{"formula": "Ta3HfC2As2", "sg": "P3m1, No. 156", "case": "(11-20) slab, 6.6 Å thick layer", "xc": "PBEsol", "surface energy γ [J m-2]": 2.62}
{"formula": "AuPt2Fe", "sg": "R-3m, No. 166", "case": "(11-20) slab, 4.1 Å thick layer", "xc": "r2SCAN", "surface energy γ [J m-2]": 1.83}
{"formula": "hcp Ru", "sg": "P63/mmc, No. 194", "case": "(10-11) slab, 6.1 Å thick layer", "xc": "r²SCAN+D3(BJ)-ATM", "surface energy γ [J m-2]": 3.47}
{"formula": "Ga8Pt6Si", "sg": "R-3, No. 148", "case": "(0001) slab, 10.5 Å thick layer", "xc": "PET-MAD-S 1.6 (machine-learned potential)", "surface energy γ [J m-2]": 1.19}
{"formula": "Mo3Nb2Ti", "sg": "Amm2, No. 38", "case": "(110) slab, 7.8 Å thick layer", "xc": "HSE06", "remark": "doubtful: it includes the strain energy of another functional's geometry", "surface energy γ [J m-2]": 2.92}
{"formula": "In2STe2", "sg": "Imm2, No. 44", "case": "(100) slab, 6.5 Å thick layer", "xc": "r²SCAN+D4", "surface energy γ [J m-2]": 0.46}
{"formula": "AlZn2PdY4", "sg": "R-3m, No. 166", "case": "(10-10) slab, 7.2 Å thick layer", "xc": "r²SCAN+SOC", "remark": "doubtful: it includes the strain energy of another functional's geometry", "surface energy γ [J m-2]": 1.28}
{"formula": "Zr4CuAs", "sg": "P4/mcc", "case": "(101) surface, 6.2 Å film", "xc": "LDA", "remark": "doubtful: it includes the strain energy of another functional's geometry", "surface energy γ [J m-2]": 2.04}
{"formula": "LaSbO4", "sg": "I41/a, No. 88", "case": "(001) slab, 11.6 Å thick layer", "xc": "MACE-MPA-0 (machine-learned potential)", "surface energy γ [J m-2]": 0.73}
{"formula": "GaCu2Ni3", "sg": "Cmmm, No. 65", "case": "(100) slab, 5.5 Å thick layer", "xc": "PBEsol", "surface energy γ [J m-2]": 2.13}
{"formula": "SnCd2Cs2Te4", "sg": "C2/m, No. 12", "case": "(010) slab, 7.0 Å thick layer", "xc": "HSE06", "surface energy γ [J m-2]": 0.29}
{"formula": "Zr2TiNbN4", "sg": "P-6m2", "case": "(11-20) surface, 4.6 Å film", "xc": "PET-MAD-S 1.6 (machine-learned potential)", "surface energy γ [J m-2]": 2.70}
{"formula": "IrNbTaTi", "sg": "F-43m, No. 216", "case": "(110) slab, 8.9 Å thick layer", "xc": "HSE06", "remark": "doubtful: it includes the strain energy of another functional's geometry", "surface energy γ [J m-2]": 2.57}
{"formula": "PdRh2Ru", "sg": "P4/mmm, No. 123", "case": "(110) slab, 3.8 Å thick layer", "xc": "r2SCAN", "surface energy γ [J m-2]": 2.52}
{"formula": "InPdPtY", "sg": "F-43m, No. 216", "case": "(110) slab, 11.8 Å thick layer", "xc": "TM", "remark": "doubtful: it includes the strain energy of another functional's geometry", "surface energy γ [J m-2]": 1.34}
{"formula": "NiGe4", "sg": "P4/nbm, No. 125", "case": "(001) slab, 10.4 Å thick layer", "xc": "HSE06", "remark": "doubtful: it includes the strain energy of another functional's geometry", "surface energy γ [J m-2]": 0.50}
{"formula": "NiRuTa2Si2", "sg": "R3m, No. 160", "case": "(11-20) slab, 6.1 Å thick layer", "xc": "PBEsol", "surface energy γ [J m-2]": 2.64}
{"formula": "SnInSc4C2", "sg": "P-6m2, No. 187", "case": "(11-20) slab, 8.3 Å thick layer", "xc": "r2SCAN", "surface energy γ [J m-2]": 1.55}
{"formula": "SnGaHf4N2", "sg": "P-6m2, No. 187", "case": "(11-20) slab, 4.8 Å thick layer", "xc": "PBEsol", "surface energy γ [J m-2]": 1.90}
{"formula": "Ni5CoRh4", "sg": "C2/m, No. 12", "case": "(110) slab, 10.5 Å thick layer", "xc": "HSE06", "remark": "doubtful: it includes the strain energy of another functional's geometry", "surface energy γ [J m-2]": 2.09}
{"formula": "Zn5Ag4Pd", "sg": "P4/mmm, No. 123", "case": "(101) slab, 9.1 Å thick layer", "xc": "MACE-MPA-0 (machine-learned potential)", "surface energy γ [J m-2]": 0.99}
{"formula": "RuB", "sg": "P63/mmc, No. 194", "case": "(10-10) slab, 7.4 Å thick layer", "xc": "HSE06", "remark": "doubtful: it includes the strain energy of another functional's geometry", "surface energy γ [J m-2]": 2.42}
{"formula": "CuLaSrTe3", "sg": "P21/m, No. 11", "case": "(010) slab, 8.7 Å thick layer", "xc": "r²SCAN+D3(BJ)-ATM", "surface energy γ [J m-2]": 0.66}
{"formula": "Zn4HgSTe4", "sg": "Imm2, No. 44", "case": "(100) slab, 4.3 Å thick layer", "xc": "MACE-MPA-0 (machine-learned potential)", "surface energy γ [J m-2]": 0.14}
{"formula": "Mg6Ir2Ag", "sg": "P-3m1", "case": "(11-20) surface, 6.8 Å film", "xc": "HSE06", "remark": "doubtful: it includes the strain energy of another functional's geometry", "surface energy γ [J m-2]": 1.13}
{"formula": "NbScO4", "sg": "C2/m, No. 12", "case": "(110) slab, 3.7 Å thick layer", "xc": "MS-B86bl", "remark": "doubtful: it includes the strain energy of another functional's geometry", "surface energy γ [J m-2]": 0.46}
{"formula": "CuTiSb", "sg": "I4/mmm, No. 139", "case": "(001) slab, 6.7 Å thick layer", "xc": "HSE06", "remark": "doubtful: it includes the strain energy of another functional's geometry", "surface energy γ [J m-2]": 0.91}
{"formula": "Cu3Mg2P", "sg": "P63/mmc, No. 194", "case": "(10-10) slab, 12.9 Å thick layer", "xc": "r2SCAN", "surface energy γ [J m-2]": 1.15}
{"formula": "Heusler Ni2MgSb", "case": "(110) slab, 6.5 Å thick layer", "xc": "LDA", "remark": "doubtful: it includes the strain energy of another functional's geometry", "surface energy γ [J m-2]": 1.10}
{"formula": "Ba2As", "sg": "I4/mmm, No. 139", "case": "(100) slab, 12.3 Å thick layer", "xc": "PET-OMAD-S (machine-learned potential)", "surface energy γ [J m-2]": 0.29}
{"formula": "V2TiHfO8", "sg": "Cmmm, No. 65", "case": "(100) slab, 9.7 Å thick layer", "xc": "PBEsol", "surface energy γ [J m-2]": 0.83}
{"formula": "CsCO3", "sg": "R-3c, No. 167", "case": "(11-20) slab, 5.9 Å thick layer", "xc": "r2SCAN", "surface energy γ [J m-2]": 0.16}